DFT results

6H-SiC (space group P63mc) by PET-MAD-S 1.6 (machine-learned potential) → energy of formation -0.3 eV/atom; vs lab value: formation enthalpy -65.2 kJ/mol (6H, 298 K)
orthorhombic TiRuIr2Si8 (space group Cmmm), at 12 GPa by DFT (PBE) → calculated band gap 0.0 eV
Cr (space group Fm-3m) by DFT (LDA) (remark: doubtful: the cell is unstable against strain in DFT) → elastic constant C11 51.71 GPa, elastic constant C12 395.7 GPa, elastic constant C44 -86.23 GPa
tetragonal Pb2AlNbO6 (space group P4/mmm), +2% biaxial strain in the (001) plane by DFT (PBE) (remark: without LO-TO splitting) → top optical phonon 719 cm-1